DFT results

According to r2SCAN, potassium at the lanthanum position (next to 3 As and 3 Se) in As₄La₈PSe₃ (R3̄m, #166) (1/16 substitution) has a lattice constant a of 8.732 Å, a lattice parameter c of 21.34 Å, an average nearest-neighbor distance at the 6-coordinate dopant site of 3.192 Å and a per-atom volume change ΔV/V_0 of 1.106 %.
According to HSE06, Ge substituting for Sb in Sn2Sb2Te5 (P-3m1) (1 in 8) (remark: doubtful: it includes the strain energy of another functional's geometry) has a substitutional energy of 0.29 eV.
At the PBEsol level, MgYPd5AsP (P4mm) shows a longitudinal acoustic velocity (polycrystalline average) of 4.845 km/s, a transverse acoustic velocity v_T in polycrystalline form of 2.288 km/s and an elastic-constant Debye temperature T_D of 304.0 K.
At the AM05 level, the (11-20) surface of Ca2AsI (R-3m) (6.5 Å film) (remark: doubtful: it includes the strain energy of another functional's geometry) shows a surface energy of 0.74 J/m2.
According to HSE06, the (100) surface of Hf2TiNbN4 (I-4m2) (4.4 Å film) has a density of electronic states g(E) within roughly 0.2 eV on either side of the Fermi level of 0.339 states/eV per atom.
At the r²SCAN+D3(BJ) level, BaInMgSr(110) (F4̄3m, #216) (slab thickness = 5.8 Å) shows a density of electronic states g(E) within roughly 0.2 eV on either side of the Fermi level of 0.926 states/eV per atom.
At the AM05 level, Br substituting for O (site 3 of 3) in β-Li3PO4 (Pmn21) (1 in 16) (remark: doubtful: it includes the strain energy of another functional's geometry) shows a substitutional energy of 5.99 eV.
According to r2SCAN, IrZn₈(100) (I4/mmm, #139) (slab thickness = 4.1 Å) has a surface energy of 1.03 J/m2.
According to PBEsol, Cu₅Pt₇(010) (C2/m, #12) (slab thickness = 12.1 Å) has a surface energy of 2.31 J/m2.
At the HSE06 level, CuPt₃(112̄0) (R3̄m, #166) (slab thickness = 6.8 Å) shows an E_vac − E_F of 4.74 eV.
At the optB88-vdW level, AlBiSe (P2₁/m, #11) (remark: doubtful: it includes the strain energy of another functional's geometry) shows a formation energy of -0.49 eV/atom.
According to r2SCAN, phosphorus at the arsenic position in a sheet of AsInS₃ (1/4 substitution) has a lattice constant a of 3.695 Å, a lattice parameter b of 6.326 Å, a thickness t measured between outermost atomic centres of 6.392 Å, an average nearest-neighbor distance at the 3-coordinate dopant site of 2.191 Å and a ΔA_atom/A_atom of -0.629 %.
According to PBEsol+DMFT, carbon at the nitrogen position in AsN₂PV₄ (P6̄m2, #187) (1/8 substitution) has a maximum long-time d-shell magnetic moment in the paramagnetic phase of 0.319 μ_B and a largest unscreened (instantaneous) d-shell local moment of 1.843 μ_B.
According to PBEsol, Cu3SbS4 (P-43m) has a polycrystalline Poisson's ratio ν (Hill average) of 0.363.
According to DD-r²SCANH, bismuth at the sulfur position (site 1 of 2) in S₃Sc₂ (Fddd, #70) (1/24 substitution) has a computed largest E_g near the Fermi energy of 0.441 eV, a computed E_LUMO − E_HOMO of 0.000 eV, a net magnetic moment of the simulation cell (spin only) of 1 μ_B and a maximum atom-resolved spin moment of 0.325 μ_B. Measurements on undoped S3Sc2 (Fddd) find a band gap of 2.8 eV.
According to r²SCAN+SOC, antimony at the aluminum position (next to 3 C) in Al₈C₃N₄ (R3̄m, #166) (1/24 substitution) has a density of electronic states g(E) within roughly 0.4 eV on either side of the Fermi level of 0.103 states/eV per atom.
According to N12, silicon at the carbon position in C₂PSeTi₄ (P6̄m2, #187) (1/8 substitution) has a density of electronic states g(E) within roughly 0.4 eV on either side of the Fermi level of 0.428 states/eV per atom.
At the v2-sregTM level, AgGaSr₂(110) (P4/mmm, #123) (slab thickness = 13.5 Å) shows an E_vac − E_F of 2.84 eV.
According to HSE06, N substituting for Se (site 3 of 3) in a sheet of In8Te2Se3S3 (1 in 6) has a computed E_LUMO − E_HOMO of 1.100 eV, a net magnetic moment of the simulation cell (spin only) of 1 μ_B and a maximum atom-resolved spin moment of 0.672 μ_B.
At the r2SCAN level, AuGe₂In₃Yb₃(101̄0) (P6̄2m, #189) (slab thickness = 18.9 Å) shows a mean nearest-neighbour (NN) spacing of 2.873 Å, a distance between the top and bottom atomic planes of the slab of 17.70 Å and a minimum nearest-neighbour distance of 2.740 Å.
At the r2SCAN level, ordered Mg₀.₅Hg₀.₅Se(100) (Pna2₁, #33) (slab thickness = 14.8 Å) shows an electron affinity χ of 4.44 eV.
At the r²SCAN+D3(BJ) level, a freestanding sheet of Hf₂S₅Te₃Zr₂ (Pm, #6) (3 monolayers) shows a mean nearest-neighbour (NN) spacing of 2.630 Å, a thickness t measured between outermost atomic centres of 16.86 Å and a mean layer spacing of 6.471 Å.
At the HSE06 level, the (010) surface of GeS2 (Fdd2) (9.4 Å film) shows a computed E_g of 2.62 eV. As measured, bulk GeS2 (amorphous) has an optical gap of 3.2 eV (298 K, approximate).
According to PBEsol, Ru2Ir2CuAl3 (R-3m) (remark: without LO-TO splitting) has a highest optical phonon frequency at Γ of 349 cm⁻¹.
According to PBEsol+SOC, C₂RhU₂ (I4/mmm, #139) (remark: doubtful) has a density of electronic states g(E) within roughly 0.4 eV on either side of the Fermi level of 1.780 states/eV per atom, a maximum atom-resolved spin moment of 0.451 μ_B and a largest absolute orbital contribution to an atom's magnetic moment of 0.415 μ_B.
According to rev-vdW-DF2, CdNa₂Se₄Si (I4̄, #82) (remark: doubtful: it includes the strain energy of another functional's geometry) has a formation energy of -0.75 eV/atom.
According to HSE06, INaO₃(100) (Pnma, #62) (slab thickness = 6.4 Å) has a surface energy of 0.27 J/m2.
At the HSE06 level, Cd2Hg2MgZn5Se10 (Pm) shows an E_onset (α = 10 μm⁻¹) of 2.749 eV, an optical reflectivity at a wavelength of 589 nm of 24.80 %, a real refractive index (589 nm) of 2.954, a real refractive index (193 nm) of 2.602 and an optical constant k at λ = 193 nm of 2.262.
According to r2SCAN, thallium at the indium position (11-fold site) in In₃Pt₂ (P3̄m1, #164) (1/18 substitution) has a density of electronic states g(E) within roughly 0.4 eV on either side of the Fermi level of 0.242 states/eV per atom.
According to r2SCAN, a neutral missing iron atom in CoFeZr₄ (I422, #97) (supercell size: 24 atoms, reference: pure elements) has a formation enthalpy of 1.16 eV.
According to vdW-DF2, CoH₆LaSr (F4̄3m, #216) has a density of electronic states g(E) within roughly 0.4 eV on either side of the Fermi level of 0.321 states/eV per atom, a degree of spin polarisation around E_F of 16.90 % and a maximum atom-resolved spin moment of 0.682 μ_B.
According to r2SCAN, O₅Sr₂Ti₂ (P4/mmm, #123) has a lattice constant a of 3.919 Å and a lattice parameter c of 7.624 Å.